DFT results

[rev-vdW-DF2] adsorbate-free rutile-type SnO2(110), ordered monolayer of the phosphonic acid C6H2F5O3P (R-PO(OH)2 → RPO3H* + H*, R = pentafluorophenyl, H* on a surface anion), Γ = 2.33 molecules nm⁻², 1/cell (remark: not checked against measurements; sensitive to the slab's thickness; protons moved, so the layer isn't quite the equation's product): reaction energy per molecule (from the uncoated surface and the gas, negative if favourable) = -3.97 eV, reaction energy per area (from the uncoated surface and the gas, negative if favourable) = -9.2 eV/nm²